Simulation summary

ZrTiPdCu (space group P4mm, tetragonal) was studied in r2SCAN, where its plasma frequency equals 4.20 eV, its rms Fermi velocity equals 4.63 ×10⁵ m/s, its resistivity times mean free path equals 13.3 ×10⁻¹⁶ Ω m², its lowest plasma frequency equals 4.15 eV, its highest plasma frequency equals 4.29 eV and its resistivity times mean free path along best axis equals 12.5 ×10⁻¹⁶ Ω m².
BaSn4Bi (space group Immm) was studied in r2SCAN, where its plasma frequency equals 6.03 eV, its rms Fermi velocity equals 9.64 ×10⁵ m/s, its resistivity times mean free path equals 14.2 ×10⁻¹⁶ Ω m², its lowest plasma frequency equals 3.71 eV, its highest plasma frequency equals 7.59 eV and its resistivity times mean free path along best axis equals 9.22 ×10⁻¹⁶ Ω m².
Within r2SCAN, CrCoPt2 (space group I4/mmm, tetragonal) is found to have a plasma frequency of 4.07 eV, a rms Fermi velocity of 3.16 ×10⁵ m/s, a resistivity times mean free path of 10.7 ×10⁻¹⁶ Ω m², a lowest plasma frequency of 2.82 eV, a highest plasma frequency of 4.57 eV and a resistivity times mean free path along best axis of 9.17 ×10⁻¹⁶ Ω m².
CaMnNb2N4 (space group Cmcm) was studied in r2SCAN, where its plasma frequency equals 1.13 eV, its rms Fermi velocity equals 3.06 ×10⁵ m/s, its resistivity times mean free path equals 134 ×10⁻¹⁶ Ω m², its lowest plasma frequency equals 0.46 eV, its highest plasma frequency equals 1.80 eV and its resistivity times mean free path along best axis equals 56.9 ×10⁻¹⁶ Ω m².